At the OFR2 level, AgCu3Br4Cl4 (C2/m, #12) shows a net moment of 0.21 μB per atom.
According to DFT-HSE06, AlZnRh2 (P4/mmm, #123) has a bulk modulus of 202 GPa.
According to GFN1-xTB (tight binding), Al3PAs2 (I-4m2, #119) (+1.6% biaxial strain in the (110) plane, other dimensions held) (remark: without LO-TO splitting) has a top optical phonon of 384 cm⁻¹.
At the HSE06+D3(BJ) level, MgTl2Te4 (R-3m) shows a volume of 33.0 Å³ per atom.
According to PET-OMat-S (machine-learned potential), Ba2Sb (I4/mmm, #139) has a volume of 44.4 Å³ per atom.
At the DFT-PBEsol level, SnAuLa (P6_3mc, #186) (-1% biaxial strain in the (0001) plane) (remark: doubtful: the average over energy may be far from the value at the Fermi level itself, and can even change the other way) shows a density of states within about 0.2 eV of the Fermi level of 0.220 states/eV per atom.
According to optB88-vdW, AgPt4Y (F-43m, #216) has an energy of formation of -0.75 eV per atom.
According to DFT-PBEsol, Ba2Pb2As2O (I4/mmm) has a bulk modulus of 48 GPa.
According to DFT-r2SCAN, ordered Hf0.5Zr0.5VSn (Cmcm, #63) has a mean distance from Zr to its 5 nearest neighbours of 2.882 Å.
According to RS-DDH, potassium iodate (R3c, #161) has a theoretical band gap of 5.14 eV. In the lab, KIO3 (P1) shows an optical gap of 4.02 eV (single crystal, 298 K, optical absorption edge).
According to DFT-PBEsol, VBiPbO5 (P-1, #2) (at 7.5 GPa) (remark: without LO-TO splitting) has a top optical phonon of 861 cm⁻¹.
According to M06-2X, PdSrH2 (R-3m, #166) has a theoretical band gap of 3.58 eV.
At the DFT-HSE06 level, CdAg2GeTe4 (I-42m, #121) (on the lattice of Ag2CdSiTe4) shows a theoretical smallest direct gap of 0.575 eV.
According to DFT-PBEsol, Sc6Mg2BO (Fm-3m, #225) has a density of 2.984 g/cm³, a mean distance to the nearest neighbour of 2.466 Å, a lattice constant a of 9.159 Å and a mean distance from the B site to its 6 nearest neighbours of 2.312 Å.
At the DFT-HSE06 level, ordered TiSi0.5Ge0.5O4 (I-4m2, #119) (on the lattice of Sn2SiGeO8) shows a theoretical smallest direct gap of 3.857 eV.
According to DFT-PBEsol, NiAs-type magnesium telluride (-1.5% biaxial strain in the (11-20) plane) has a lowest optical phonon at the zone centre (negative if imaginary) of 97.18 cm⁻¹, a mean electronic relative permittivity of 9.073 and a long-wavelength refractive index (mean over directions) of 3.012.